{"formula": "HgN₂Br₂", "sg": "C2/m, No. 12", "xc": "DFT-r2SCAN", "r2SCAN band gap before spin-orbit correction [eV]": 3.19}